{"formula": "HfC2", "sg": "P6/mmm", "case": "keeping the HfB2 lattice", "xc": "DFT (r2SCAN)", "mean density of states in a window of roughly ±0.2 eV centred on E_F [states/eV per atom]": 0.293, "average Fermi velocity [10⁵ m/s]": 8.555}
{"formula": "MgY2N", "sg": "P63/mmc", "xc": "DFT (LDA)", "mean density of states in a window of roughly ±0.2 eV centred on E_F [states/eV per atom]": 1.065}
{"formula": "ZrMoNiSi3", "sg": "Amm2", "case": "keeping the ZrHfNiSi3 lattice", "xc": "DFT (r2SCAN)", "mean density of states in a window of roughly ±0.2 eV centred on E_F [states/eV per atom]": 0.497}
{"formula": "TaMoRuPt", "sg": "Ama2", "xc": "rev-vdW-DF2", "mean density of states in a window of roughly ±0.2 eV centred on E_F [states/eV per atom]": 0.938}
{"formula": "TiTaWMo", "sg": "Pmmm", "xc": "HSEsol", "mean density of states in a window of roughly ±0.2 eV centred on E_F [states/eV per atom]": 1.007, "average Fermi velocity [10⁵ m/s]": 5.651}
{"formula": "Ag2Al", "sg": "Cmmm", "xc": "hybrid DFT (HSE06)", "mean density of states in a window of roughly ±0.2 eV centred on E_F [states/eV per atom]": 0.247}
{"formula": "Zr2N", "sg": "P-3m1", "xc": "TM", "mean density of states in a window of roughly ±0.2 eV centred on E_F [states/eV per atom]": 0.997, "average Fermi velocity [10⁵ m/s]": 2.550}
{"formula": "Sr2BiSb2", "sg": "Immm", "xc": "DFT (r2SCAN)", "mean density of states in a window of roughly ±0.2 eV centred on E_F [states/eV per atom]": 0.397}
{"formula": "Heusler MnCo2Si", "case": "(110) biaxial strain, ε = +1.5%", "xc": "hybrid DFT (HSE06)", "mean density of states in a window of roughly ±0.2 eV centred on E_F [states/eV per atom]": 0.256, "spin polarization ratio near the Fermi energy [%]": 36.05, "maximum site-projected spin moment [Bohr magnetons]": 3.515, "energy relative to the unstrained structure [meV/atom]": 6.219, "average in-plane stress (tensile positive) [GPa]": 5.670, "lab value": "unstrained MnCo2Si (Heusler, Fm-3m): ordered moment = 3.57 μB (for Mn)"}
{"formula": "ZrCrAu8", "sg": "P4/m", "case": "on the lattice of ZrTiAu8", "xc": "DFT (r2SCAN)", "mean density of states in a window of roughly ±0.2 eV centred on E_F [states/eV per atom]": 0.391, "maximum site-projected spin moment [Bohr magnetons]": 3.857}
{"formula": "WGe2", "sg": "I4/mmm", "xc": "WC+SOC", "mean density of states in a window of roughly ±0.2 eV centred on E_F [states/eV per atom]": 0.283, "average Fermi velocity [10⁵ m/s]": 4.351}
{"formula": "Co3PtN", "sg": "Pm-3m", "case": "(001) biaxial strain, ε = -2%", "xc": "r2SCAN+SOC", "mean density of states in a window of roughly ±0.2 eV centred on E_F [states/eV per atom]": 0.794, "maximum site-projected spin moment [Bohr magnetons]": 1.792, "maximum absolute m_orb over all atomic sites [Bohr magnetons]": 0.094}
{"formula": "ordered TiSSe0.5Te0.5", "sg": "P3m1", "xc": "hybrid DFT (HSE06)", "mean density of states in a window of roughly ±0.2 eV centred on E_F [states/eV per atom]": 0.281}
{"formula": "Bi3Sb2Te", "sg": "P-3m1", "xc": "DFT (r2SCAN)", "mean density of states in a window of roughly ±0.2 eV centred on E_F [states/eV per atom]": 0.590}
{"formula": "Mo2Co3Cu", "sg": "P-6m2", "xc": "DFT (r2SCAN)", "remark": "doubtful: two programs disagree under PBEsol", "mean density of states in a window of roughly ±0.2 eV centred on E_F [states/eV per atom]": 0.792}
{"formula": "Mg2EuAs2", "sg": "P-3m1", "case": "(0001) biaxial strain, ε = -1%", "xc": "PBEsol+SOC", "mean density of states in a window of roughly ±0.2 eV centred on E_F [states/eV per atom]": 1.013, "maximum site-projected spin moment [Bohr magnetons]": 6.535, "maximum absolute m_orb over all atomic sites [Bohr magnetons]": 0.300}
{"formula": "Ti2RuRh", "sg": "Fm-3m", "xc": "DFT (LDA)", "mean density of states in a window of roughly ±0.2 eV centred on E_F [states/eV per atom]": 0.869, "average Fermi velocity [10⁵ m/s]": 3.370}
{"formula": "HfNi6Al", "sg": "P4/mmm", "xc": "hybrid DFT (HSE06)", "mean density of states in a window of roughly ±0.2 eV centred on E_F [states/eV per atom]": 0.487}
{"formula": "CaRu2GeP", "sg": "I4mm", "xc": "DFT (r2SCAN)", "mean density of states in a window of roughly ±0.2 eV centred on E_F [states/eV per atom]": 0.482, "orientationally averaged unscreened plasma frequency [eV]": 3.946, "basal-plane Drude plasma energy ħω_p [eV]": 3.735, "Drude plasma frequency for light polarized along c [eV]": 4.338, "ρ_0λ averaged over transport directions [10⁻¹⁶ Ω m²]": 14.85, "basal-plane ρλ [10⁻¹⁶ Ω m²]": 17.09}
{"formula": "ordered ZrS0.5Se0.5Te", "sg": "P3m1", "case": "[11-20] axis strained uniaxially by +1.6%", "xc": "r2SCAN+D3(BJ)", "mean density of states in a window of roughly ±0.2 eV centred on E_F [states/eV per atom]": 0.366, "energy relative to the unstrained structure [meV/atom]": 1.748, "σ (uniaxial, tension positive) [GPa]": 1.284}
{"formula": "Ba2ScO4", "sg": "I4/mmm", "xc": "r2SCAN+SOC", "mean density of states in a window of roughly ±0.2 eV centred on E_F [states/eV per atom]": 1.143}
{"formula": "MoCu5", "sg": "Cmmm", "case": "keeping the MoNi5 lattice", "xc": "DFT (r2SCAN)", "mean density of states in a window of roughly ±0.2 eV centred on E_F [states/eV per atom]": 0.845}
{"formula": "Sb3Ga2N4As", "sg": "R3m", "xc": "HSE12s", "mean density of states in a window of roughly ±0.2 eV centred on E_F [states/eV per atom]": 0.222}
{"formula": "TaMoCo6", "sg": "P-6m2", "case": "keeping the TaMoRh6 lattice", "xc": "LDA (VWN)", "mean density of states in a window of roughly ±0.2 eV centred on E_F [states/eV per atom]": 1.115, "spin polarization ratio near the Fermi energy [%]": -45.69, "maximum site-projected spin moment [Bohr magnetons]": 0.653}